Task: estimate the rev-vdW-DF2 result for NbMoTe4 (R3m) (at 1.5 GPa).
Answer: density of states within about 0.2 eV of the Fermi level 0.513 states/eV per atom

Q: What does WC give for A15 V3Ge (Pm-3n)?
A: The density of states within about 0.2 eV of the Fermi level is 1.550 states/eV per atom.

Q: What does HLE17 give for tetragonal Co5Ir (P4/mmm)?
A: The density of states within about 0.2 eV of the Fermi level is 0.847 states/eV per atom, the spin polarisation near the Fermi level is -64.52 % and the largest spin moment on one atom is 1.859 μB.

Task: estimate the WC result for hexagonal Hf2S (dihafnium sulfide) (P63/mmc) (-2.4% uniaxial strain along [1-100], other dimensions held) (remark: doubtful).
Answer: density of states within about 0.2 eV of the Fermi level 0.510 states/eV per atom

Q: What does r2SCAN give for cubic Sr2MnReO6 (Fm-3m) (remark: doubtful)?
A: The density of states within about 0.2 eV of the Fermi level is 0.454 states/eV per atom, the spin polarisation near the Fermi level is -27.23 % and the largest spin moment on one atom is 3.893 μB.

Q: What does r2SCAN give for CrPtGa (P3m1)?
A: The density of states within about 0.2 eV of the Fermi level is 0.367 states/eV per atom, the spin polarisation near the Fermi level is 40.35 % and the largest spin moment on one atom is 3.659 μB.

Task: estimate the r2SCAN result for trigonal Zr2PdMn3Al2 (P3m1) (+1.6% biaxial strain in the (10-10) plane, other dimensions held).
Answer: density of states within about 0.2 eV of the Fermi level 0.431 states/eV per atom, spin polarisation near the Fermi level -27.60 % and largest spin moment on one atom 3.978 μB

Task: estimate the r²SCAN+D3(BJ)-ATM result for hexagonal Nb4Ag3 (P6/mmm).
Answer: density of states within about 0.2 eV of the Fermi level 0.894 states/eV per atom